Computed values

Crystal; Symmetry; System; Functional; Result
Ge3Si3C4; Imm2; -; HSE; calculated band gap 0.0 eV
intermetallic PdIn5; P4/mmm; -1.5% axial strain in the [110] direction; HSE; volume 25 Å³ per atom
intermetallic PtAl3; P6_3/mmc; -; OFR2; formation energy -0.5 eV per atom
intermetallic Nb10FeCo; I4/mmm; -; GGA-PBEsol; magnetic moment 0.0 μB per atom